TiNb2MoN4 (P3m1, No. 156)
functional: PET-OMat-S (machine-learned potential)
average volume per atom: 10.5 Å^3/atom